DFT results

formula; system; functional; remark; E_seg^FS (substitutional site in bulk Ru → most stable site on either fracture surface, negative = bound) [eV]
Co at the (21-31) twin boundary in hcp Ru; one solute atom per 0.93 nm²; r2SCAN; "not checked against measurements; the host has moments that may be an artifact"; -0.97